Relaxed structures from a DFT study of As on Ga's site near the interface of Al2O3 on As-terminated In0.5Ga0.5As(001)

They can include metastable forms and reference structures, such as a clean host or a free molecule. Learned potentials proposed many of the starting structures, and made any amorphous part.

A periodic cell (Al58As57Ga23H4In24O81, charge -1, net moment 1 μB), relaxed in r2SCAN:
247
Lattice="11.849 0 0 0 11.7451 0 -0.5169 -0.4714 31.2563" pbc="T T T"
As 3.844 4.561 0
As 8.334 7.82 0.22
As 1.011 0.667 0.307
H 5.048 5.43 0.321
As 10.662 4.721 0.384
As 8.441 1.785 0.462
As 0.648 6.424 0.469
As 3.61 9.322 0.628
As 9.852 9.7 0.641
In 6.081 2.812 1.306
In 11.763 2.655 1.615
In 5.894 8.372 1.559
Ga 2.848 11.462 1.619
Ga 2.595 5.625 1.842
Ga 9.086 5.941 1.776
In 0.011 8.552 1.892
Ga 8.708 11.562 1.86
As 6.846 5.179 2.211
As 4.366 1.348 2.913
As 4.08 7.126 3.219
As 7.331 9.976 3.209
As 1.461 4.008 3.294
As 1.501 10.134 3.313
As 10.184 1.264 3.373
As 10.239 7.22 3.483
In 5.792 5.642 4.545
In 5.754 11.558 4.548
Ga 3.01 2.656 4.592
As 8.641 2.716 4.681
In 11.757 5.534 4.743
Ga 2.789 8.582 4.693
Ga 8.744 8.634 4.773
In 11.749 11.506 4.824
As 1.625 1.223 6.146
As 4.313 4.124 6.113
As 7.369 7.074 6.125
As 4.228 10.065 6.128
As 7.434 1.138 6.186
As 10.113 4.069 6.219
As 1.489 7.059 6.193
As 10.145 10.026 6.257
In -0.022 2.631 7.617
In 5.848 2.674 7.64
Ga 2.904 5.6 7.572
Ga 8.714 5.634 7.617
In 5.812 8.578 7.599
Ga 2.9 11.487 7.642
In -0.101 8.515 7.677
Ga 8.813 11.475 7.694
As 4.242 1.217 9.131
As 10.16 1.24 9.099
As 1.51 4.184 9.072
As 7.387 4.186 9.125
As 4.207 7.095 9.061
As 10.091 7.078 9.117
As 1.495 10.04 9.108
As 7.394 10.043 9.118
Ga 2.856 2.719 10.544
Ga 8.798 2.73 10.536
Ga 2.841 8.534 10.543
In -0.148 5.597 10.552
In 5.755 5.653 10.584
Ga 8.746 8.592 10.588
In -0.109 11.511 10.573
In 5.837 11.512 10.625
As 1.446 1.311 12.009
As 7.431 1.328 12.036
As 1.421 7.09 12.007
As 7.346 7.137 12.038
As 4.234 9.973 12.01
As 10.134 4.126 12.069
As 4.174 4.168 12.077
As 10.127 10.083 12.054
Ga 2.844 11.517 13.316
Ga 8.707 5.633 13.42
Ga 8.819 -0.089 13.495
Ga 2.715 5.598 13.496
In -0.136 8.579 13.507
In -0.119 2.709 13.624
In 5.846 2.769 13.564
In 5.795 8.567 13.618
As 4.171 1.194 14.802
As 1.452 10.196 14.821
As 4.034 7.053 14.947
As 10.005 7.087 14.876
As 7.454 10.219 14.899
As 7.346 4.365 15.068
As 10.154 1.286 15.174
As 1.415 4.19 15.161
Ga 8.817 8.729 16.322
Ga 2.874 8.81 16.267
Ga 2.803 2.462 16.427
In 5.661 11.495 16.372
Ga 8.716 2.89 16.487
In 11.547 5.739 16.497
In 5.547 5.674 16.597
In -0.065 11.458 16.63
As 0.778 7.93 17.513
As 6.599 7.948 17.511
H 8.421 0.308 17.781
As 2.126 0.538 17.813
As 7.314 1.345 17.784
As 4.549 3.491 17.787
As 10.663 9.415 17.942
As 4.67 9.567 17.853
As 9.95 4.53 18.256
H 1.106 7.643 18.965
Al 2.972 3.996 19.432
O 9.604 -0.216 19.746
O 1.37 4.709 19.733
O 6.85 5.937 19.835
O -0.036 2.004 19.947
Al -0.201 3.79 19.862
Al 6.893 7.891 19.911
Al 8.603 5.754 19.991
Al 1.537 1.098 20.081
Al 7.435 1.786 20.209
O 6.917 9.669 20.174
O 4.525 0.412 20.304
O 8.742 7.535 20.405
Al 10.376 1.093 20.505
O 9.1 2.375 20.531
O 3.784 5.224 20.533
Al 8.316 10.715 20.519
O 2.707 2.536 20.612
Al 5.619 10.881 20.646
Al 4.469 2.03 20.736
O 6.08 2.847 20.706
Al 5.437 5.802 20.875
O 7.119 0.21 20.976
Al 2.093 5.904 21.017
O 5.42 7.572 21.077
O 1.087 -0.059 21.294
O 2.601 7.583 21.385
O 11.109 3.912 21.584
O 8.705 5.01 21.624
O 0.349 6.45 21.564
Al 9.806 8.301 21.671
O -0.349 8.952 21.835
O 9.087 9.928 21.898
Al 9.29 3.368 22.029
Al 4.109 8.377 22.003
O 4.703 10.095 22.013
O 10.459 0.799 22.284
O 6.192 5.184 22.401
Al 1.045 7.916 22.362
Al 0.591 10.463 22.384
O 4.372 2.731 22.468
Al 6.137 3.383 22.462
O 1.952 4.833 22.479
Al 0.144 5.054 22.608
O 7.753 2.603 22.666
Al 2.686 3.277 22.757
Al 7.872 5.953 22.941
O 9.244 7.223 22.993
O 1.888 9.461 23.019
Al 11.372 1.912 23.328
O 1.197 2.507 23.286
Al 9.667 10.916 23.25
Al 4.745 11.044 23.58
O 10.058 3.06 23.68
O 4.063 7.77 23.703
O 5.839 0.81 23.764
O 11.348 10.775 23.835
O 1.197 7.348 24.049
O 8.427 0.124 24.053
O 3.486 0.588 24.107
Al 7.399 1.573 24.077
O 7.041 7.146 24.19
O 6.072 3.198 24.31
O 11.38 5.243 24.281
O 8.252 4.909 24.408
O 6.084 10.08 24.368
Al 4.595 2.002 24.472
Al 2.535 8.62 24.549
O 8.986 9.524 24.53
O 3.193 3.371 24.601
Al 8.742 7.799 24.615
Al 5.355 7.231 24.772
O 3.711 10.033 24.83
Al 9.914 4.352 24.909
O -0.057 1.447 24.985
Al 7.651 10.539 24.982
Al 1.465 2.462 25.184
Al 6.642 4.63 25.163
O 5.097 5.525 25.283
Al 0.774 6.13 25.282
Al -0.193 -0.223 25.412
Al 2.96 -0.23 25.657
Al 3.554 4.688 25.802
O 7.772 1.697 25.907
O 2.44 5.983 25.889
O 9.492 7.039 25.947
O 1.303 10.822 25.946
Al 5.257 9.911 25.988
O 2.404 1.383 26.243
O 0.904 3.784 26.173
O 4.889 2.072 26.299
O 5.281 8.151 26.287
O 2.182 8.519 26.303
O 9.792 3.501 26.449
O 10.26 0.127 26.489
Al 9.423 1.724 26.649
O 7.031 10.33 26.606
O 6.785 4.119 26.811
O 0.237 6.808 26.819
O 4.353 11.19 26.855
Al 6.475 2.363 26.951
Al 10.539 7.63 27.202
O 11.094 9.333 27.225
Al 1.086 9.632 27.344
O 3.358 3.929 27.435
Al 2.075 7.056 27.443
Al 3.39 2.111 27.527
Al 1.055 3.751 27.921
Al 5.158 7.692 28.025
Al 10.551 10.882 27.992
O 3.771 6.621 28.195
Al 9.631 3.779 28.329
O 8.392 8.562 28.325
Al 7.629 10.102 28.267
O 9.261 2.02 28.397
Al 6.704 4.947 28.377
O 6.556 6.687 28.415
O 0.387 11.195 28.388
O 1.731 2.183 28.572
O 11.305 4.181 28.64
O 1.586 5.441 28.6
Al 4.677 11.295 28.631
O 6.774 2.15 28.667
O 1.713 8.515 28.65
O 4.655 9.24 28.731
O 8.979 11.199 28.711
O 8.422 5.01 28.766
O 10.328 6.842 28.797
O 4.338 1.406 28.859
Al 3.517 5.012 28.957
O 6.472 11.263 29.017
O 5.288 4.263 29.145
Al 8.431 6.964 29.075
O 2.905 11.084 29.172
Al 7.919 0.868 29.323
Al -0.127 5.805 29.321
Al 1.484 0.516 29.36
Al 3.021 9.32 29.58
Al 5.363 2.546 29.786
H 9.748 9.643 30.511

A periodic cell (Al58As57Ga23H4In24O81, charge -2), relaxed in r2SCAN:
247
Lattice="11.849 0 0 0 11.7451 0 -0.5169 -0.4714 31.2563" pbc="T T T"
As 3.917 4.665 0.027
As 0.997 0.616 0.284
As 8.181 7.681 0.252
As 8.824 1.677 0.409
As 10.632 4.83 0.373
H 5.191 5.402 0.38
As 0.656 6.458 0.483
As 3.579 9.397 0.606
As 9.729 9.561 0.66
In 6.415 2.769 1.182
In 11.594 2.617 1.432
In 5.873 8.635 1.518
Ga 2.859 11.536 1.629
Ga 2.612 5.617 1.819
Ga 8.948 5.842 1.859
In 11.81 8.545 1.898
Ga 8.757 11.535 1.867
As 4.394 1.4 2.848
As 7.614 4.18 3.05
As 4.223 7.081 3.111
As 1.427 3.938 3.182
As 1.584 10.044 3.273
As 7.354 10.022 3.253
As 10.225 1.219 3.354
As 10.198 7.194 3.474
In 5.865 5.521 4.41
Ga 2.993 2.646 4.548
In 5.694 11.593 4.496
In -0.049 5.512 4.64
Ga 2.919 8.516 4.654
Ga 8.75 8.611 4.817
In -0.021 11.431 4.751
As 9.59 1.868 5.639
As 1.591 1.244 6.141
As 4.285 4.156 6.069
As 1.512 7.049 6.136
As 7.309 7.061 6.103
As 4.232 10.083 6.129
As 7.326 1.105 6.236
As 10.148 4.213 6.251
As 10.135 10.057 6.257
Ga 2.902 5.602 7.546
In 5.807 2.742 7.633
Ga 8.676 5.693 7.631
In -0.093 8.52 7.618
In 5.801 8.582 7.588
Ga 2.876 11.514 7.62
In -0.014 2.71 7.657
Ga 8.735 11.445 7.738
As 4.244 1.225 9.127
As 10.146 1.247 9.101
As 1.56 4.2 9.117
As 7.391 4.196 9.133
As 4.195 7.099 9.054
As 10.111 7.096 9.116
As 1.489 10.039 9.092
As 7.375 9.988 9.172
Ga 8.8 2.721 10.541
In -0.144 5.596 10.546
Ga 2.833 8.537 10.532
Ga 2.88 2.716 10.565
In 5.749 5.66 10.573
Ga 8.764 8.575 10.612
In -0.116 11.515 10.555
In 5.829 11.515 10.621
As 1.445 1.305 12.009
As 7.423 1.328 12.043
As 1.419 7.093 12.012
As 7.347 7.123 12.049
As 4.224 9.975 12.01
As 10.133 4.131 12.072
As 4.188 4.176 12.096
As 10.134 10.089 12.064
Ga 2.837 11.515 13.319
Ga 8.706 5.626 13.428
Ga 8.816 -0.087 13.493
Ga 2.714 5.603 13.497
In -0.134 8.58 13.509
In -0.118 2.709 13.616
In 5.85 2.771 13.574
In 5.794 8.571 13.608
As 4.169 1.194 14.804
As 1.452 10.192 14.83
As 10.004 7.088 14.88
As 7.453 10.217 14.9
As 4.034 7.058 14.95
As 7.352 4.361 15.082
As 10.154 1.289 15.176
As 1.414 4.188 15.163
Ga 8.817 8.729 16.324
Ga 2.875 8.809 16.275
Ga 2.802 2.46 16.427
In 5.659 11.492 16.368
Ga 8.72 2.885 16.493
In 11.546 5.738 16.495
In 5.548 5.676 16.593
In -0.069 11.456 16.627
As 0.776 7.928 17.52
As 6.598 7.948 17.514
H 8.416 0.299 17.785
As 2.122 0.535 17.811
As 7.313 1.34 17.786
As 4.551 3.492 17.785
As 10.662 9.415 17.947
As 4.672 9.569 17.861
As 9.949 4.531 18.259
H 1.099 7.638 18.973
Al 2.97 3.992 19.424
O 9.603 -0.216 19.748
O 1.369 4.708 19.729
O 6.85 5.933 19.836
O -0.038 2.004 19.943
Al -0.202 3.79 19.86
Al 6.893 7.887 19.911
Al 8.603 5.75 19.993
Al 1.536 1.097 20.074
Al 7.433 1.781 20.209
O 6.919 9.665 20.18
O 4.525 0.41 20.308
O 8.741 7.531 20.406
Al 10.376 1.093 20.505
O 9.097 2.373 20.53
O 3.782 5.223 20.526
Al 8.317 10.712 20.52
O 2.705 2.53 20.588
Al 5.618 10.877 20.645
Al 4.463 2.031 20.73
O 6.079 2.841 20.704
Al 5.435 5.798 20.872
O 7.119 0.206 20.977
Al 2.092 5.902 21.009
O 5.418 7.568 21.074
O 1.085 -0.06 21.289
O 2.6 7.581 21.376
O 11.11 3.909 21.582
O 8.704 5.008 21.626
O 0.347 6.448 21.555
Al 9.807 8.297 21.67
O -0.348 8.948 21.826
O 9.09 9.924 21.897
Al 9.287 3.364 22.029
Al 4.107 8.374 22.001
O 4.703 10.092 22.013
O 10.461 0.802 22.283
O 6.188 5.179 22.396
Al 1.046 7.914 22.353
Al 0.59 10.461 22.377
O 4.363 2.74 22.458
Al 6.132 3.379 22.46
O 1.953 4.84 22.477
Al 0.143 5.056 22.603
O 7.75 2.601 22.666
Al 2.691 3.292 22.78
Al 7.867 5.951 22.942
O 9.245 7.221 22.994
O 1.89 9.458 23.01
Al 11.377 1.916 23.323
O 1.2 2.517 23.286
Al 9.663 10.91 23.254
Al 4.742 11.043 23.582
O 10.057 3.059 23.676
O 4.06 7.763 23.698
O 5.831 0.812 23.756
O 11.348 10.769 23.825
O 8.422 0.122 24.047
O 1.194 7.346 24.038
O 3.484 0.588 24.111
Al 7.392 1.57 24.077
O 7.036 7.149 24.175
O 6.067 3.192 24.302
O 11.373 5.245 24.273
O 8.246 4.907 24.407
O 6.086 10.088 24.369
Al 4.594 1.999 24.486
Al 2.532 8.619 24.546
O 8.983 9.525 24.526
O 3.197 3.373 24.609
Al 8.735 7.801 24.613
Al 5.352 7.219 24.766
O 3.71 10.029 24.827
Al 9.911 4.35 24.904
O -0.048 1.442 24.975
Al 7.651 10.541 24.991
Al 1.465 2.459 25.191
Al 6.641 4.611 25.17
O 5.1 5.515 25.287
Al 0.772 6.129 25.273
Al -0.186 -0.226 25.4
Al 2.965 -0.231 25.663
Al 3.553 4.687 25.822
O 7.762 1.68 25.906
O 2.435 5.979 25.876
O 1.307 10.814 25.928
O 9.471 7.045 25.954
Al 5.26 9.903 25.989
O 0.896 3.783 26.168
O 2.406 1.382 26.25
O 4.886 2.081 26.306
O 5.281 8.142 26.273
O 2.171 8.51 26.295
O 9.787 3.495 26.436
O 10.258 0.119 26.459
Al 9.421 1.716 26.634
O 7.03 10.305 26.61
O 6.791 4.09 26.808
O 0.227 6.802 26.802
O 4.369 11.196 26.843
Al 6.473 2.338 26.977
Al 10.536 7.611 27.206
O 11.085 9.317 27.219
Al 1.08 9.629 27.336
Al 2.059 7.047 27.446
Al 3.38 2.118 27.547
O 3.328 3.935 27.451
Al 1.064 3.762 27.92
Al 5.156 7.678 28.009
Al 10.547 10.874 27.967
O 3.762 6.62 28.165
Al 9.633 3.767 28.325
Al 7.608 10.087 28.283
O 9.28 2.007 28.376
Al 6.694 4.916 28.372
O 6.541 6.653 28.388
O 8.337 8.538 28.387
O 0.382 11.195 28.353
O 1.724 2.184 28.575
O 11.304 4.171 28.633
O 1.567 5.453 28.604
O 1.707 8.514 28.641
Al 4.679 11.311 28.626
O 6.789 2.127 28.686
O 4.656 9.23 28.707
O 8.973 11.175 28.66
O 8.413 4.989 28.753
O 10.306 6.827 28.799
O 4.341 1.408 28.859
Al 3.519 5.038 28.989
O 6.466 11.254 29.031
O 5.277 4.24 29.124
Al 8.398 6.924 29.088
O 2.899 11.081 29.124
Al 7.96 0.853 29.325
Al 1.474 0.506 29.353
Al -0.153 5.785 29.356
Al 3.023 9.324 29.552
Al 5.362 2.538 29.83
H 9.57 9.456 30.501

A periodic cell (Al58As57Ga23H4In24O81), relaxed in r2SCAN:
247
Lattice="11.849 0 0 0 11.7451 0 -0.5169 -0.4714 31.2563" pbc="T T T"
As 3.899 4.549 0.068
As 8.293 7.892 0.184
As 0.98 0.716 0.282
As 7.928 2.046 0.298
H 4.968 5.612 0.275
As 10.661 4.8 0.37
As 0.653 6.499 0.465
As 9.741 9.83 0.625
As 3.562 9.318 0.651
In 11.785 2.735 1.592
In 5.742 3.089 1.635
In 5.835 8.342 1.592
Ga 2.771 11.457 1.612
Ga 9.089 6.043 1.745
Ga 8.459 11.71 1.77
Ga 2.548 5.66 1.882
In 11.777 8.643 1.87
As 6.831 5.377 2.306
As 4.217 1.354 3.008
As 10.035 1.362 3.216
As 7.23 10.033 3.177
As 1.401 4.058 3.327
As 3.985 7.175 3.26
As 1.42 10.19 3.319
As 10.194 7.307 3.481
As 8.528 2.793 4.641
In 5.698 5.749 4.64
In 5.685 11.581 4.594
Ga 2.893 2.692 4.672
In 11.679 5.597 4.749
Ga 2.68 8.626 4.722
In 11.598 11.597 4.725
Ga 8.677 8.715 4.756
As 1.483 1.247 6.138
As 4.238 4.161 6.142
As 7.315 7.169 6.149
As 4.138 10.097 6.142
As 7.377 1.196 6.172
As 10.025 4.106 6.184
As 1.407 7.099 6.217
As 10.077 10.101 6.231
In -0.115 2.684 7.629
Ga 2.833 5.643 7.597
Ga 8.642 5.677 7.615
In 5.739 8.641 7.636
Ga 2.796 11.523 7.639
In 5.786 2.711 7.656
In 11.667 8.58 7.675
Ga 8.75 11.53 7.693
As 4.167 1.244 9.114
As 10.095 1.278 9.108
As 1.439 4.22 9.075
As 7.33 4.225 9.125
As 4.147 7.129 9.071
As 10.029 7.117 9.104
As 1.425 10.074 9.116
As 7.34 10.099 9.124
Ga 2.797 2.749 10.542
Ga 8.74 2.767 10.546
In 11.641 5.644 10.557
In 5.701 5.688 10.596
Ga 2.782 8.567 10.552
Ga 8.688 8.626 10.589
In -0.169 11.551 10.585
In 5.771 11.556 10.631
As 1.403 1.336 12.01
As 7.379 1.358 12.036
As 1.373 7.12 12.012
As 7.301 7.165 12.04
As 4.187 9.997 12.009
As 4.127 4.188 12.072
As 10.09 4.156 12.067
As 10.079 10.104 12.053
Ga 2.804 11.541 13.32
Ga 8.667 5.659 13.423
Ga 8.772 -0.068 13.493
Ga 2.676 5.622 13.495
In -0.179 8.607 13.518
In -0.155 2.739 13.624
In 5.804 2.798 13.572
In 5.753 8.594 13.624
As 4.143 1.208 14.801
As 1.424 10.213 14.827
As 4.002 7.068 14.948
As 9.973 7.102 14.88
As 7.417 10.237 14.901
As 7.321 4.381 15.07
As 10.127 1.298 15.161
As 1.39 4.209 15.157
Ga 8.785 8.745 16.321
Ga 2.848 8.824 16.276
In 5.63 -0.234 16.383
Ga 2.783 2.482 16.423
Ga 8.699 2.896 16.48
In 11.526 5.755 16.495
In 5.522 5.687 16.596
In -0.09 11.475 16.635
As 0.753 7.943 17.513
As 6.58 7.952 17.51
H 8.417 0.301 17.759
As 2.118 0.55 17.8
As 7.314 1.341 17.782
As 4.553 3.486 17.771
As 10.637 9.429 17.938
As 4.655 9.572 17.862
As 9.967 4.507 18.249
H 1.077 7.652 18.965
Al 2.995 3.976 19.436
O 9.617 -0.225 19.741
O 1.394 4.691 19.741
O 6.869 5.917 19.826
Al -0.177 3.772 19.862
Al 6.912 7.87 19.906
O -0.008 1.987 19.958
Al 8.622 5.73 19.975
Al 1.564 1.081 20.082
Al 7.463 1.767 20.207
O 6.938 9.648 20.171
O 4.539 0.388 20.3
O 8.765 7.509 20.394
Al 10.402 1.074 20.503
O 9.131 2.357 20.527
O 3.812 5.196 20.542
Al 8.337 10.693 20.513
O 2.735 2.52 20.634
Al 5.638 10.858 20.636
Al 4.496 2.004 20.741
O 6.102 2.827 20.704
Al 5.464 5.778 20.875
O 7.139 0.19 20.971
Al 2.121 5.875 21.028
O 5.448 7.548 21.082
O 1.128 -0.085 21.289
O 2.629 7.553 21.394
O 11.138 3.894 21.588
O 8.731 4.985 21.606
O 0.379 6.422 21.586
Al 9.841 8.271 21.654
O -0.312 8.925 21.834
O 9.122 9.896 21.882
Al 9.328 3.351 22.022
Al 4.135 8.353 22.004
O 4.731 10.071 22.01
O 10.493 0.768 22.283
O 6.226 5.161 22.402
Al 1.076 7.888 22.374
Al 0.639 10.435 22.374
O 4.406 2.692 22.481
Al 6.17 3.36 22.46
O 1.985 4.799 22.488
Al 0.181 5.021 22.621
O 7.786 2.581 22.65
Al 2.71 3.235 22.744
Al 7.911 5.928 22.922
O 9.278 7.192 22.98
O 1.931 9.432 23.022
Al 9.721 10.88 23.226
Al 11.405 1.878 23.336
O 1.23 2.464 23.296
Al 4.783 11.01 23.576
O 10.093 3.034 23.68
O 4.095 7.75 23.708
O 5.882 0.776 23.752
O 11.397 10.746 23.825
O 8.464 0.064 24.021
Al 7.458 1.52 24.032
O 3.523 0.549 24.11
O 1.227 7.334 24.072
O 7.081 7.1 24.211
O 6.104 3.179 24.311
O 11.435 5.205 24.304
Al 4.629 1.969 24.442
O 8.296 4.883 24.388
O 6.122 10.034 24.361
O 9.041 9.473 24.526
O 3.22 3.327 24.605
Al 8.798 7.75 24.612
Al 2.575 8.597 24.555
Al 5.388 7.215 24.775
O 3.756 10.001 24.841
Al 9.95 4.334 24.906
O -0.028 1.415 25.001
Al 7.698 10.483 24.956
Al 6.67 4.644 25.122
Al 1.515 2.415 25.199
O 5.111 5.509 25.262
Al 0.805 6.122 25.304
Al -0.145 -0.266 25.403
Al 3.008 -0.267 25.666
O 7.87 1.693 25.834
Al 3.592 4.646 25.795
O 2.466 5.93 25.917
O 9.57 6.981 25.931
O 1.348 10.771 25.942
Al 5.305 9.879 25.986
O 0.963 3.711 26.219
O 2.45 1.333 26.271
O 4.933 1.998 26.268
O 5.322 8.12 26.306
O 2.237 8.466 26.315
O 10.308 0.078 26.486
O 9.845 3.485 26.451
Al 9.504 1.698 26.616
O 7.089 10.301 26.589
Al 6.537 2.356 26.808
O 6.802 4.121 26.774
O 0.284 6.758 26.874
O 4.396 11.138 26.877
Al 10.568 7.596 27.217
O 11.145 9.291 27.237
Al 1.137 9.579 27.341
O 3.487 3.877 27.433
Al 3.481 2.057 27.533
Al 2.134 7.002 27.463
Al 1.091 3.682 27.956
Al 5.197 7.649 28.042
Al 10.613 10.849 27.988
O 3.831 6.55 28.232
Al 7.694 10.047 28.241
Al 9.681 3.743 28.313
O 8.461 8.504 28.273
O 9.348 1.969 28.384
Al 6.748 4.896 28.366
O 6.595 6.636 28.427
O 0.448 11.154 28.391
O 6.867 2.069 28.485
O 1.822 2.147 28.602
O 1.66 5.353 28.638
Al 4.736 11.234 28.646
O 11.348 4.134 28.669
O 1.766 8.467 28.659
O 9.037 11.155 28.719
O 8.462 4.959 28.758
O 10.357 6.794 28.808
O 4.692 9.19 28.769
O 4.431 1.358 28.895
Al 3.594 4.914 28.951
O 6.54 11.196 29.007
Al 8.467 6.922 29.068
Al 7.971 0.834 29.227
O 5.399 4.152 29.22
O 2.96 11.055 29.199
Al -0.078 5.772 29.306
Al 1.538 0.482 29.358
Al 3.053 9.288 29.598
Al 5.6 2.405 29.734
H 9.699 9.693 30.495

A periodic cell (Al58As57Ga23H4In24O81, charge -2), relaxed in r2SCAN:
247
Lattice="11.849 0 0 0 11.7451 0 -0.5169 -0.4714 31.2563" pbc="T T T"
As 8.326 7.803 0.226
As 1.025 0.621 0.311
As 10.648 4.757 0.378
H 5.077 5.244 0.383
As 8.767 1.687 0.476
As 0.638 6.433 0.472
As 3.624 9.345 0.63
As 9.865 9.659 0.655
In 6.352 2.672 1.17
In 11.606 2.577 1.525
In 5.897 8.377 1.553
Ga 2.903 11.502 1.624
Ga 2.59 5.595 1.799
Ga 9.067 5.935 1.793
In 0.034 8.547 1.897
Ga 8.796 11.524 1.916
As 6.854 5.093 2.173
As 4.455 1.366 2.877
As 1.427 3.939 3.215
As 4.095 7.089 3.197
As 7.349 9.96 3.224
As 1.534 10.132 3.307
As 10.211 1.239 3.474
As 10.258 7.204 3.488
Ga 3.032 2.655 4.522
In 5.822 5.596 4.499
In 5.751 11.545 4.538
As 8.655 2.68 4.73
In -0.064 5.483 4.702
Ga 2.816 8.559 4.671
Ga 8.758 8.608 4.777
In -0.051 11.468 4.867
As 1.671 1.222 6.143
As 4.32 4.109 6.089
As 7.378 7.038 6.117
As 4.242 10.043 6.13
As 7.428 1.103 6.211
As 10.134 4.069 6.236
As 1.5 7.029 6.168
As 10.156 9.998 6.273
In -0.001 2.614 7.602
In 5.843 2.66 7.629
Ga 2.918 5.582 7.551
Ga 8.735 5.625 7.619
In 5.827 8.55 7.584
Ga 2.921 11.476 7.637
In -0.085 8.478 7.666
Ga 8.822 11.452 7.702
As 4.251 1.206 9.142
As 10.175 1.228 9.097
As 1.526 4.167 9.069
As 7.393 4.171 9.118
As 4.214 7.078 9.056
As 10.102 7.066 9.131
As 1.506 10.021 9.099
As 7.401 10.016 9.123
Ga 2.864 2.708 10.545
Ga 8.806 2.717 10.527
In -0.134 5.576 10.545
Ga 2.851 8.52 10.534
In 5.763 5.637 10.575
Ga 8.758 8.579 10.592
In -0.098 11.493 10.562
In 5.85 11.497 10.618
As 1.449 1.298 12.009
As 7.441 1.316 12.035
As 1.429 7.076 12.005
As 7.351 7.122 12.039
As 4.239 9.964 12.008
As 10.14 4.115 12.068
As 4.181 4.16 12.081
As 10.135 10.077 12.057
Ga 2.849 11.508 13.314
Ga 8.712 5.621 13.417
Ga 8.828 -0.095 13.494
Ga 2.721 5.59 13.496
In -0.129 8.566 13.498
In -0.116 2.697 13.621
In 5.853 2.759 13.558
In 5.8 8.559 13.611
As 4.176 1.188 14.802
As 1.454 10.185 14.818
As 4.036 7.051 14.947
As 10.009 7.08 14.873
As 7.458 10.213 14.897
As 7.35 4.357 15.068
As 10.154 1.283 15.181
As 1.416 4.181 15.161
Ga 8.82 8.722 16.318
Ga 2.877 8.807 16.265
Ga 2.807 2.455 16.427
In 5.667 11.49 16.368
Ga 8.717 2.888 16.491
In 11.549 5.735 16.495
In 5.551 5.673 16.59
In -0.063 11.449 16.622
As 0.779 7.926 17.515
As 6.601 7.947 17.512
H 8.418 0.31 17.794
As 2.122 0.529 17.809
As 7.311 1.347 17.79
As 4.548 3.5 17.784
As 10.664 9.41 17.939
As 4.671 9.566 17.851
As 9.944 4.542 18.262
H 1.102 7.636 18.968
Al 2.968 4.005 19.424
O 1.366 4.721 19.731
O 9.608 -0.206 19.751
O 6.847 5.947 19.84
O -0.042 2.018 19.941
Al -0.205 3.804 19.864
Al 6.89 7.901 19.912
Al 8.6 5.765 19.999
Al 1.53 1.107 20.069
Al 7.428 1.796 20.217
O 6.917 9.681 20.176
O 4.528 0.42 20.311
O 8.739 7.547 20.407
Al 10.374 1.108 20.51
O 9.092 2.387 20.536
O 3.779 5.237 20.525
Al 8.318 10.726 20.521
O 2.704 2.536 20.568
Al 4.455 2.04 20.739
O 6.07 2.852 20.712
Al 5.622 10.892 20.657
Al 5.431 5.813 20.875
O 7.121 0.219 20.984
Al 2.089 5.917 21.01
O 5.415 7.585 21.074
O 1.075 -0.045 21.289
O 2.598 7.597 21.378
O 11.105 3.924 21.585
O 8.699 5.024 21.632
O 0.344 6.464 21.556
Al 9.8 8.313 21.675
O -0.355 8.965 21.828
O 9.084 9.941 21.903
Al 9.281 3.38 22.036
Al 4.105 8.389 22.005
O 4.703 10.106 22.018
O 10.455 0.82 22.288
O 6.181 5.194 22.399
Al 1.042 7.933 22.352
Al 0.581 10.479 22.383
O 4.351 2.757 22.46
Al 6.123 3.394 22.467
O 1.949 4.858 22.479
Al 0.137 5.072 22.606
O 7.743 2.619 22.673
Al 2.687 3.316 22.804
Al 7.858 5.964 22.951
O 9.235 7.238 22.996
O 1.884 9.478 23.01
Al 11.368 1.935 23.33
O 1.192 2.538 23.293
Al 9.654 10.929 23.26
Al 4.737 11.06 23.587
O 10.052 3.08 23.684
O 4.055 7.779 23.702
O 5.827 0.83 23.762
O 11.337 10.783 23.833
O 1.188 7.368 24.037
O 8.417 0.145 24.058
O 3.48 0.604 24.113
Al 7.385 1.593 24.091
O 7.028 7.167 24.179
O 6.059 3.21 24.31
O 11.367 5.264 24.275
O 8.236 4.922 24.418
O 6.079 10.105 24.375
Al 4.588 2.014 24.497
Al 2.526 8.636 24.549
O 8.972 9.545 24.532
O 3.192 3.392 24.617
Al 8.725 7.82 24.614
Al 5.346 7.237 24.775
O 3.703 10.046 24.827
Al 9.905 4.37 24.918
O -0.057 1.452 24.977
Al 7.642 10.563 24.997
Al 1.449 2.474 25.198
Al 6.634 4.625 25.188
O 5.094 5.533 25.296
Al 0.761 6.157 25.272
Al -0.202 -0.213 25.412
Al 2.954 -0.218 25.664
Al 3.544 4.709 25.829
O 7.748 1.703 25.922
O 2.424 5.998 25.875
O 9.471 7.055 25.945
O 1.297 10.833 25.938
Al 5.251 9.921 25.994
O 2.398 1.397 26.244
O 0.882 3.797 26.173
O 4.879 2.097 26.312
O 5.277 8.161 26.282
O 2.171 8.532 26.3
O 10.248 0.146 26.479
O 9.776 3.513 26.451
O 7.019 10.34 26.615
Al 9.403 1.739 26.66
O 6.778 4.112 26.831
O 0.217 6.839 26.794
O 4.349 11.204 26.852
Al 6.46 2.359 26.999
Al 10.521 7.647 27.2
O 11.079 9.351 27.214
Al 1.075 9.649 27.346
Al 2.052 7.067 27.446
Al 3.363 2.132 27.543
O 3.315 3.949 27.452
Al 1.053 3.778 27.923
Al 5.146 7.698 28.022
Al 10.538 10.898 27.985
O 3.756 6.635 28.17
Al 9.624 3.79 28.348
O 8.371 8.566 28.327
Al 7.613 10.11 28.281
O 9.255 2.034 28.401
Al 6.687 4.947 28.398
O 6.539 6.688 28.414
O 0.375 11.212 28.373
Al 4.665 -0.432 28.635
O 1.705 2.192 28.567
O 11.298 4.194 28.642
O 1.553 5.486 28.583
O 1.699 8.53 28.648
O 6.763 2.144 28.711
O 4.643 9.248 28.72
O 8.966 11.206 28.69
O 4.32 1.411 28.844
O 8.41 5.021 28.766
O 10.315 6.854 28.79
Al 3.504 5.05 28.992
O 6.458 11.263 29.041
O 5.263 4.267 29.139
Al 8.417 6.968 29.08
O 2.89 11.088 29.157
Al -0.146 5.818 29.337
Al 1.471 0.524 29.366
Al 7.924 0.871 29.36
Al 3.012 9.329 29.579
Al 5.308 2.553 29.832
H 9.74 9.645 30.532
As 3.268 4.091 31.219
